monoclinic Ni4SiGe3 in Pm, monoclinic, (100) plane strained biaxially by -1.6% | SCAN | mean density of states in a window of roughly ±0.2 eV centred on EF 0.254 states/eV per atom
NbIr3 in Pm-3m | GGA-PBE | mean density of states in a window of roughly ±0.2 eV centred on EF 0.401 states/eV per atom | avg. Fermi velocity vF 5.962 10⁵ m/s | G_VRH 203.8 GPa | Hill Young's modulus EH 503.6 GPa | elastic stiffness coefficient c11 521.6 GPa | elastic stiffness coefficient c12 214.6 GPa
cubic CaMoO3, under 12 GPa pressure | r²SCAN | mean density of states in a window of roughly ±0.2 eV centred on EF 0.324 states/eV per atom
WMo3N4 in C2/m | GGA-PBEsol | mean density of states in a window of roughly ±0.2 eV centred on EF 0.441 states/eV per atom
ScSe in Fm-3m, on the lattice of ScS | GGA-PBEsol | mean density of states in a window of roughly ±0.2 eV centred on EF 0.504 states/eV per atom | avg. Fermi velocity vF 7.523 10⁵ m/s
fluorite-type PtAl2 in Fm-3m, -2% biaxial strain in the (001) plane | GGA-PBEsol | mean density of states in a window of roughly ±0.2 eV centred on EF 0.394 states/eV per atom | avg. Fermi velocity vF 9.730 10⁵ m/s | elastic strain energy 7.062 meV per atom | mean in-plane normal stress in the tension-positive convention -3.107 GPa
orthorhombic TiTaAl4 in F222, orthorhombic | r²SCAN | mean density of states in a window of roughly ±0.2 eV centred on EF 0.803 states/eV per atom | electron spin polarization in an energy window around EF 17.77 % | maximum spin magnetic moment on a single atom 0.798 Bohr magnetons
rhombohedral FeCo in R-3m, rhombohedral, with the lattice vectors of FePd | GGA-PBEsol | mean density of states in a window of roughly ±0.2 eV centred on EF 1.233 states/eV per atom | avg. Fermi velocity vF 2.675 10⁵ m/s | electron spin polarization in an energy window around EF -73.31 % | maximum spin magnetic moment on a single atom 2.829 Bohr magnetons [expt.: unstrained FeCo (Pm-3m): ordered moment 2.9 μB (for Fe, ordered alloy, neutron diffraction and magnetometer)]
tetragonal CoIn2 in I4/mmm, tetragonal | GGA-PBE | mean density of states in a window of roughly ±0.2 eV centred on EF 0.769 states/eV per atom | avg. Fermi velocity vF 4.384 10⁵ m/s | electron spin polarization in an energy window around EF -12.30 % | maximum spin magnetic moment on a single atom 0.750 Bohr magnetons
niccolite (NiAs), (10-10) plane strained biaxially by -1% | GGA-PBEsol | mean density of states in a window of roughly ±0.2 eV centred on EF 0.569 states/eV per atom | avg. Fermi velocity vF 5.381 10⁵ m/s | elastic strain energy 1.475 meV per atom | mean in-plane normal stress in the tension-positive convention -1.777 GPa
orthorhombic TiTaSiGe in Pmmm, orthorhombic, -2% strain applied along the [100] axis | GGA-PBE | mean density of states in a window of roughly ±0.2 eV centred on EF 0.469 states/eV per atom | elastic strain energy 2.973 meV per atom | uniaxial tensile stress (negative in compression) -2.720 GPa
SrCo2As2 in I4/mmm, +2.25% shear strain between [001] and [110] | r²SCAN | mean density of states in a window of roughly ±0.2 eV centred on EF 0.556 states/eV per atom | electron spin polarization in an energy window around EF 21.55 % | maximum spin magnetic moment on a single atom 0.628 Bohr magnetons
rhombohedral Pb2HfNbO6 in R3m, rhombohedral | GGA-PBEsol | mean density of states in a window of roughly ±0.2 eV centred on EF 0.405 states/eV per atom | total energy with respect to the P4/mmm structure 2.95 meV per atom
orthorhombic TaVW2 in Pmmm, orthorhombic, with the lattice vectors of TaTiW2 | SCAN | mean density of states in a window of roughly ±0.2 eV centred on EF 0.866 states/eV per atom | avg. Fermi velocity vF 5.244 10⁵ m/s
orthorhombic FeNiB2 in Amm2, orthorhombic, +1.2% strain applied along the [010] axis | GGA-PBE | mean density of states in a window of roughly ±0.2 eV centred on EF 0.376 states/eV per atom | avg. Fermi velocity vF 3.501 10⁵ m/s | electron spin polarization in an energy window around EF 14.50 % | maximum spin magnetic moment on a single atom 1.130 Bohr magnetons
hexagonal Cu2Au in P63/mmc, hexagonal, under 6 GPa pressure | DFT-LDA | mean density of states in a window of roughly ±0.2 eV centred on EF 0.268 states/eV per atom